Compound  Space group  Functional  S 3p orbital occupancy per atom  Centre of gravity of the occupied S 3p states with respect to the top of the valence band [eV]
RbSCN  Pnma, no. 62  r²SCAN+rVV10  4.4  -1.57